DFT results

Q: What does DFT-HSE06 give for arsenic trioxide (As₂O₃) in Cc, No. 9?
A: The calculated least direct gap is 5.35 eV.
When As2O3 (monoclinic, P21/c) is measured, the band gap is 4.0 eV.

Task: estimate the DFT-r2SCAN result for Cu₄TiS₄ in I4̄2m, No. 121.
Answer: net magnetic moment 0.00 μB/atom

Task: estimate the DFT-r2SCAN result for Ce₂RuN₄ in I4/mmm, No. 139.
Answer: net magnetic moment 0.00 μB/atom

Q: What does DFT-r2SCAN give for LiGaGe₆Te₂ in P3m1, No. 156?
A: The formation energy is -0.20 eV/atom.

Q: What does DFT-r2SCAN give for BaNb₂O₅ in I4̄m2, No. 119?
A: The width of the clear window above the lowest plasmon is 1.73 eV, the width of the hyperbolic range of photon energy is 1.08 eV, the chroma C* is 56, the lightness L* is 59, the redness a* is 37 and the yellowness b* is 43.

Q: What does DFT-r2SCAN give for AgMoO₂(AsO₄) in P2₁/c, No. 14?
A: The formation energy is -1.43 eV/atom.

Task: estimate the DFT-r2SCAN result for Mg₂Pd₂Sn in R3̄m, No. 166.
Answer: lowest plasma frequency of any direction 5.66 eV, highest plasma frequency of any direction 7.25 eV, root-mean-square Fermi velocity 9.80 10⁵ m/s, resistivity times mean free path 10.8 10⁻¹⁶ Ω m², resistivity times mean free path, along the best axis 9.8 10⁻¹⁶ Ω m² and resistivity times mean free path, along the worst axis 13.7 10⁻¹⁶ Ω m²

Task: estimate the DFT-HSE06 result for LiSrGaH₆ in P3̄1c, No. 163.
Answer: calculated least direct gap 2.57 eV